Simulation summary

We ran r2SCAN meta-GGA on RbAu2In2 in C2/m and found that its quadrupole coupling size (Au) is 358 MHz and its highest NQR line (Au) is 179 MHz.

When La2Ir3AuSi4 in P-4m2 is calculated with r2SCAN meta-GGA, the quadrupole coupling size (Au) is 113 MHz and the highest NQR line (Au) is 56.4 MHz.

When KHgSbBr6 in P312 is calculated with r²SCAN+rVV10, the quadrupole coupling size (Hg) is 0.239 MHz, the highest NQR line (Hg) is 0.120 MHz, the field gradient Vzz (Sb) is 0.048 ×10²¹ V/m², the quadrupole coupling size (Sb) is 0.625 MHz and the highest NQR line (Sb) is 0.187 MHz.

We ran r2SCAN meta-GGA on Ca2Pt3AuZn4 in P-4m2 and found that its quadrupole coupling size (Au) is 280 MHz and its highest NQR line (Au) is 140 MHz.

When Ba2AuZn4Al3 in P-4m2 is calculated with r2SCAN meta-GGA, the quadrupole coupling size (Au) is 386 MHz and the highest NQR line (Au) is 193 MHz.

We ran r²SCAN+rVV10 on Th2IrBr2 in R-3m and found that its quadrupole coupling size (Ir) is 375 MHz, its highest NQR line (Ir) is 188 MHz, its field gradient Vzz (Br) is -0.60 ×10²¹ V/m², its quadrupole coupling size (Br) is 4.46 MHz and its highest NQR line (Br) is 2.23 MHz.

We ran r2SCAN meta-GGA on BaAu3Si in R3m and found that its quadrupole coupling size (Au) is 471 MHz and its highest NQR line (Au) is 240 MHz.

We ran r2SCAN meta-GGA on K2IrOs3O12 in C2 and found that its quadrupole coupling size (Ir) is 278 MHz and its highest NQR line (Ir) is 139 MHz.

When Sr3IrAu in C2/m is calculated with r2SCAN meta-GGA, the quadrupole coupling size (Au) is 187 MHz and the highest NQR line (Au) is 103 MHz.

When Ca5InAl2 in I4/mcm is calculated with r2SCAN meta-GGA, the quadrupole coupling size (Al) is 9.15 MHz and the highest NQR line (Al) is 2.71 MHz.

When KHg2RhCl8 in P-1 is calculated with r²SCAN+rVV10, the quadrupole coupling size (Hg) is 252 MHz and the highest NQR line (Hg) is 138 MHz.

When CoAuTe2 in R-3m is calculated with r2SCAN meta-GGA, the quadrupole coupling size (Au) is 540 MHz and the highest NQR line (Au) is 270 MHz.

When BaPdAuGa2 in P4/nmm is calculated with r2SCAN meta-GGA, the quadrupole coupling size (Au) is 55.4 MHz and the highest NQR line (Au) is 27.7 MHz.

When CrMn2CoN in P4/mmm is calculated with r2SCAN meta-GGA, the quadrupole coupling size (Mn) is 52.5 MHz, the highest NQR line (Mn) is 15.7 MHz, the field gradient Vzz (Co) is -3.36 ×10²¹ V/m², the field gradient's asymmetry (Co) is 0.00, the quadrupole coupling size (Co) is 34.2 MHz and the highest NQR line (Co) is 7.32 MHz.

When MgAuZn11 in C2/m is calculated with r2SCAN meta-GGA, the quadrupole coupling size (Au) is 102 MHz and the highest NQR line (Au) is 52.3 MHz.

We ran r2SCAN meta-GGA on Ni2Pd6Cu in Fmmm and found that its quadrupole coupling size (Cu) is 3.90 MHz and its highest NQR line (Cu) is 2.08 MHz.

We ran r2SCAN meta-GGA on Ba5Mg2Zn in Pbam and found that its quadrupole coupling size (Zn) is 9.53 MHz and its highest NQR line (Zn) is 2.81 MHz.

When Mg2Au2Al3 in C2/m is calculated with r2SCAN meta-GGA, the quadrupole coupling size (Au) is 141 MHz and the highest NQR line (Au) is 70.8 MHz.

We ran r2SCAN meta-GGA on MnRuIr2 in P4/mmm and found that its quadrupole coupling size (Ir) is 153 MHz and its highest NQR line (Ir) is 80.8 MHz.

When SrIr2Zn9 in I41/amd is calculated with r2SCAN meta-GGA, the quadrupole coupling size (Ir) is 295 MHz and the highest NQR line (Ir) is 157 MHz.

We ran r2SCAN meta-GGA on Na2Hg(CO3)2 in R-3 and found that its quadrupole coupling size (Hg) is 66.5 MHz, its highest NQR line (Hg) is 33.3 MHz and its field gradient Vzz (C) is 3.38 ×10²¹ V/m².

We ran r2SCAN meta-GGA on RbOsO4F in C2/m and found that its quadrupole coupling size (Os) is 187 MHz and its highest NQR line (Os) is 96.0 MHz.

We ran r²SCAN+U on TlFeIrO6 in P312 and found that its quadrupole coupling size (Ir) is 59.4 MHz and its highest NQR line (Ir) is 32.3 MHz.

We ran r2SCAN meta-GGA on MgIr4Si6 in I-42m and found that its quadrupole coupling size (Ir) is 100 MHz and its highest NQR line (Ir) is 54.1 MHz.